Relaxed structures from a DFT study of an O vacancy near the interface of SiO2 on Si(001) (model 3)

They can include metastable forms and reference structures, such as a clean host or a free molecule. Learned potentials proposed many of the starting structures, and made any amorphous part.

A reaction's end (H7O68Si133, charge +1), relaxed in HSE06:
208
Lattice="10.8886 0 0 0 10.8886 0 0.5359 0.1607 30.0152" pbc="T T T"
O 2.826 8.182 0.179
O 8.324 2.702 0.276
Si 4.409 4.113 0.637
Si 1.672 7.091 0.626
Si 3.942 9.305 0.648
Si 1.295 1.277 0.73
Si 7.254 1.557 0.787
Si 7.469 7.375 0.802
Si 9.157 9.098 0.766
Si 9.439 3.77 0.854
Si 2.837 5.41 1.869
Si 2.83 0.019 1.988
Si 8.333 5.513 1.996
Si 0.103 8.198 1.986
Si 5.589 8.204 1.964
Si 5.677 2.767 2.062
Si 8.308 10.841 2.111
Si 0.057 2.612 2.189
Si 4.232 1.379 3.336
Si 1.502 4.081 3.333
Si 4.235 6.759 3.281
Si 6.986 4.156 3.411
Si 9.727 6.784 3.394
Si 1.464 9.556 3.366
Si 6.852 9.562 3.423
Si 9.641 1.262 3.53
Si 2.864 8.146 4.649
Si 2.866 2.732 4.701
Si 0.177 5.427 4.747
Si 5.568 5.463 4.736
Si 8.29 8.162 4.699
Si 5.54 0.039 4.772
Si 8.3 2.732 4.766
Si 0.153 10.841 4.827
Si 1.513 1.371 6.098
Si 6.925 1.387 6.115
Si 4.219 4.087 6.084
Si 9.691 4.071 6.102
Si 1.532 6.808 6.075
Si 6.942 6.818 6.089
Si 4.186 9.514 6.068
Si 9.639 9.49 6.118
Si 8.31 5.437 7.43
Si 0.141 8.139 7.438
Si 5.57 8.182 7.439
Si 2.849 10.878 7.444
Si 0.148 2.712 7.467
Si 5.573 2.741 7.458
Si 2.873 5.451 7.452
Si 8.295 10.893 7.454
Si 4.21 1.365 8.785
Si 9.661 1.355 8.827
Si 1.515 4.077 8.807
Si 6.955 4.089 8.808
Si 4.231 6.815 8.821
Si 9.679 6.78 8.794
Si 1.482 9.517 8.799
Si 6.921 9.545 8.808
Si 8.297 8.148 10.114
Si 2.88 2.72 10.163
Si 8.298 2.727 10.186
Si 5.606 5.45 10.167
Si 11.038 5.422 10.155
Si 2.848 8.177 10.17
Si 5.556 10.924 10.154
Si 11.025 10.87 10.17
Si 1.526 1.346 11.506
Si 6.887 1.393 11.54
Si 4.254 4.083 11.525
Si 9.686 4.084 11.534
Si 1.509 6.771 11.518
Si 6.972 6.807 11.522
Si 9.633 9.491 11.484
Si 4.197 9.576 11.516
Si 11.061 2.697 12.844
Si 10.969 8.093 12.825
Si 5.591 8.211 12.804
Si 8.225 10.838 12.798
Si 2.919 5.44 12.883
Si 8.337 5.454 12.905
Si 2.855 10.913 12.933
Si 5.568 2.773 12.973
Si 9.611 1.306 14.058
Si 1.437 9.441 14.128
Si 1.558 4.05 14.21
Si 4.282 6.886 14.202
Si 6.897 9.517 14.236
Si 6.993 4.143 14.321
Si 9.672 6.793 14.317
Si 4.224 1.383 14.357
Si 10.898 10.766 15.387
Si 8.397 2.671 15.52
Si 2.822 8.178 15.517
Si 11.106 5.388 15.574
Si 5.848 5.79 15.631
Si 8.274 8.2 15.624
Si 3.004 2.892 15.729
Si 5.592 10.882 15.66
O 1.06 0.904 16.124
Si 4.147 4.689 16.608
Si 10.111 3.661 16.779
Si 7.274 1.137 16.891
Si 1.779 6.571 16.876
Si 4.006 9.635 16.884
Si 9.413 9.762 16.891
Si 0.817 2.027 17.266
O 2.346 2.614 17.253
Si 6.924 7.17 17.259
O 3.04 5.599 17.374
O 8.353 10.911 17.426
H 3.097 10.576 17.592
H 5.171 3.965 17.888
H 9.683 4.06 18.132
O 6.712 2 18.189
O 1.077 7.175 18.206
O 10.012 8.981 18.198
Si 5.369 8.547 18.386
O 11.186 1.262 18.584
Si 6.311 3.41 18.821
O 7.492 4.494 18.865
Si 10.625 7.678 18.949
O 9.552 6.449 18.953
Si 7.976 6.061 19.131
O 5.997 9.819 19.229
O 4.774 7.516 19.521
Si 10.851 1.254 20.164
O 5.532 3.281 20.19
O 11.055 8.144 20.428
O 9.256 1.153 20.486
O 4.669 0.828 20.639
O 0.529 2.637 20.74
O 7.697 6.318 20.71
Si 5.623 10.417 20.695
O 0.648 10.799 20.762
O 3.104 2.873 21.067
Si 4.541 7.687 21.127
Si 4.607 2.354 21.165
O 1.551 4.973 21.424
Si 10.905 9.441 21.387
O 6.992 10.882 21.384
O 3.029 7.241 21.454
O 4.839 9.242 21.492
Si 8.557 0.213 21.624
Si 1.661 3.355 21.63
O 9.312 9.673 21.593
O 5.529 6.753 21.985
Si 7.002 6.129 22.175
Si 2.317 6.079 22.325
O 5.238 2.52 22.634
O 6.938 4.56 22.585
O 0.749 9.179 22.785
O 8.753 0.894 23.061
O 1.388 2.876 23.136
O 3.461 5.247 23.107
O 1.356 6.728 23.434
O 7.739 6.935 23.361
Si 6.185 3.477 23.54
H 1.84 3.288 23.879
Si 0.659 8.082 23.966
O 10.023 7.737 24.271
O 7.196 2.534 24.36
Si 8.086 1.189 24.496
O 5.294 4.279 24.619
Si 3.906 5.094 24.645
Si 8.589 7.208 24.716
O 7.175 10.801 24.941
O 2.714 4.215 25.312
O 4.088 6.538 25.322
O 1.357 8.656 25.279
O 9.304 1.46 25.515
O 8.732 5.813 25.535
O 7.946 8.363 25.657
O 5.435 8.813 25.736
Si 6.875 9.548 25.935
H 2.857 10.593 25.897
O 0.759 2.679 26.18
Si 4.547 7.634 26.426
Si 2.153 9.432 26.451
Si 10.151 2.228 26.649
Si 2.034 3.561 26.628
O 9.36 3.605 26.997
Si 8.982 5.185 27.009
O 3.237 8.358 27.042
O 3.141 2.621 27.325
O 5.326 4.134 27.424
O 6.92 10.169 27.436
O 5.399 6.813 27.539
O 1.636 4.763 27.616
O 1.106 9.947 27.573
O 10.2 6.017 27.706
O 5.377 1.433 27.767
O 7.617 5.37 27.843
O 10.339 1.159 27.858
Si 4.584 2.815 28.021
Si 6.034 5.434 28.11
Si 6.156 0.218 28.513
Si 0.586 5.515 28.58
Si 11.025 10.759 28.58
O 9.932 9.733 29.206
O 1.39 6.704 29.319
O 5.11 10.18 29.331
H 7.721 7.288 29.387
O 7.219 0.913 29.503
O 4.411 3.125 29.601
O 10.905 4.447 29.638
O 5.773 5.35 29.713
H 2.392 2.377 29.774
O 0.953 0.359 29.881

A reaction's end (H7O68Si133, charge +1), relaxed in HSE06:
208
Lattice="10.8886 0 0 0 10.8886 0 0.5359 0.1607 30.0152" pbc="T T T"
O 2.826 8.178 0.178
O 8.325 2.698 0.276
Si 4.407 4.114 0.632
Si 1.671 7.088 0.626
Si 3.942 9.302 0.65
Si 1.295 1.275 0.729
Si 7.252 1.554 0.785
Si 7.472 7.372 0.807
Si 9.159 9.098 0.768
Si 9.438 3.768 0.854
Si 2.838 5.408 1.871
Si 2.828 0.013 1.99
Si 8.335 5.509 2.001
Si 0.104 8.195 1.989
Si 5.591 8.202 1.968
Si 5.676 2.765 2.059
Si 8.308 10.839 2.113
Si 0.058 2.611 2.189
Si 4.234 1.375 3.338
Si 1.506 4.077 3.337
Si 4.238 6.754 3.285
Si 6.987 4.15 3.414
Si 9.731 6.781 3.4
Si 1.466 9.55 3.372
Si 6.856 9.558 3.428
Si 9.643 1.259 3.531
Si 2.871 2.728 4.708
Si 5.572 5.458 4.741
Si 2.868 8.141 4.656
Si 8.295 8.16 4.706
Si 5.544 0.036 4.776
Si 8.303 2.728 4.77
Si 0.183 5.423 4.753
Si 0.155 10.838 4.832
Si 1.518 1.365 6.104
Si 6.931 1.382 6.123
Si 4.226 4.082 6.094
Si 9.696 4.065 6.108
Si 1.54 6.801 6.085
Si 6.947 6.813 6.095
Si 4.191 9.509 6.075
Si 9.645 9.486 6.127
Si 8.317 5.432 7.437
Si 0.149 8.135 7.448
Si 5.577 8.177 7.447
Si 0.155 2.707 7.475
Si 5.583 2.736 7.47
Si 2.882 5.445 7.465
Si 2.856 10.873 7.451
Si 8.3 10.89 7.465
Si 4.218 1.358 8.794
Si 9.67 1.351 8.84
Si 1.523 4.067 8.82
Si 6.968 4.084 8.821
Si 4.242 6.81 8.835
Si 9.687 6.772 8.802
Si 1.491 9.512 8.809
Si 6.927 9.538 8.819
Si 8.307 8.14 10.121
Si 2.89 2.709 10.177
Si 8.315 2.728 10.205
Si 5.619 5.442 10.181
Si 11.047 5.417 10.166
Si 2.858 8.173 10.184
Si 5.561 10.917 10.167
Si 11.036 10.866 10.182
Si 1.539 1.333 11.528
Si 6.894 1.393 11.545
Si 4.26 4.077 11.537
Si 1.52 6.762 11.53
Si 6.989 6.799 11.535
Si 9.645 9.482 11.491
Si 4.203 9.572 11.537
Si 9.71 4.081 11.563
Si 10.983 8.085 12.838
Si 5.595 8.193 12.812
Si 8.238 10.837 12.793
Si 11.105 2.703 12.876
Si 2.928 5.435 12.899
Si 8.359 5.456 12.93
Si 5.575 2.765 12.985
Si 2.857 10.901 12.969
Si 9.636 1.297 14.049
Si 4.297 6.867 14.213
Si 1.443 9.409 14.169
Si 6.907 9.51 14.221
Si 1.616 4.037 14.267
Si 6.995 4.149 14.325
Si 9.704 6.791 14.349
Si 4.216 1.398 14.381
Si 10.892 10.754 15.401
Si 8.392 2.651 15.49
Si 11.158 5.391 15.617
Si 2.836 8.126 15.552
Si 8.289 8.221 15.621
Si 5.587 10.864 15.632
Si 5.781 5.724 15.654
Si 3.095 2.939 15.822
O 1.064 0.878 16.14
Si 10.123 3.63 16.735
Si 7.222 1.156 16.861
Si 3.997 9.64 16.873
Si 9.38 9.803 16.909
Si 4.329 4.554 16.956
Si 1.877 6.493 16.962
Si 6.873 7.2 17.188
Si 0.822 2.005 17.269
O 2.339 2.596 17.294
O 3.111 5.545 17.53
O 8.312 10.953 17.452
H 3.088 10.59 17.567
O 6.562 2.123 18.049
H 9.699 3.991 18.13
O 1.084 7.154 18.226
O 10.011 8.999 18.195
Si 5.363 8.572 18.375
Si 5.885 3.513 18.534
H 8.217 3.938 18.509
O 11.148 1.269 18.587
O 7.436 4.474 18.78
O 9.523 6.475 18.932
Si 10.633 7.693 18.932
Si 7.931 6.189 19.086
O 6.015 9.831 19.22
O 4.795 7.532 19.52
O 5.347 3.386 20.032
Si 10.805 1.267 20.163
O 11.036 8.152 20.421
O 4.673 0.883 20.541
O 9.208 1.159 20.472
O 0.454 2.664 20.737
O 7.625 6.315 20.661
Si 5.598 10.457 20.662
O 0.607 10.818 20.767
Si 4.556 2.405 21.074
O 3.023 2.833 21.086
Si 4.522 7.731 21.116
O 1.528 4.991 21.402
O 3.017 7.253 21.428
O 4.771 9.302 21.45
Si 10.868 9.45 21.376
O 6.95 10.896 21.4
Si 8.521 0.213 21.613
Si 1.596 3.371 21.627
O 9.269 9.668 21.557
O 5.523 6.837 22.007
Si 6.978 6.167 22.165
Si 2.303 6.093 22.302
O 5.251 2.566 22.514
O 6.914 4.601 22.56
O 0.709 9.196 22.775
O 8.754 0.87 23.055
O 1.291 2.929 23.138
O 3.444 5.258 23.083
O 7.77 6.952 23.326
O 1.35 6.75 23.413
Si 6.166 3.486 23.483
H 1.764 3.321 23.878
Si 0.655 8.1 23.958
O 7.173 2.53 24.291
O 10.03 7.744 24.296
Si 8.067 1.193 24.476
O 5.261 4.25 24.578
Si 3.888 5.09 24.622
Si 8.587 7.217 24.708
O 7.151 10.814 24.934
O 2.69 4.223 25.294
O 4.093 6.528 25.305
O 1.375 8.686 25.252
O 9.275 1.483 25.501
O 8.714 5.821 25.527
O 7.928 8.373 25.634
O 5.42 8.814 25.727
Si 6.857 9.555 25.925
H 2.877 10.602 25.926
O 0.748 2.679 26.173
Si 4.539 7.627 26.414
Si 2.156 9.437 26.451
Si 10.137 2.232 26.639
Si 2.024 3.564 26.618
O 9.354 3.613 26.99
Si 8.976 5.193 27.002
O 3.224 8.342 27.031
O 3.139 2.63 27.309
O 5.329 4.134 27.411
O 6.908 10.17 27.427
O 5.394 6.811 27.528
O 1.627 4.764 27.607
O 1.096 9.942 27.564
O 10.197 6.023 27.695
O 10.324 1.151 27.838
O 5.369 1.433 27.764
O 7.614 5.377 27.84
Si 4.58 2.819 28.011
Si 6.03 5.435 28.103
Si 6.15 0.218 28.511
Si 0.58 5.517 28.576
Si 11.018 10.76 28.571
O 9.931 9.734 29.207
O 1.388 6.701 29.318
O 5.107 10.179 29.331
H 7.725 7.282 29.392
O 7.217 0.913 29.498
O 4.407 3.132 29.59
O 10.895 4.449 29.63
O 5.768 5.351 29.705
H 2.403 2.378 29.783
O 0.952 0.372 29.863
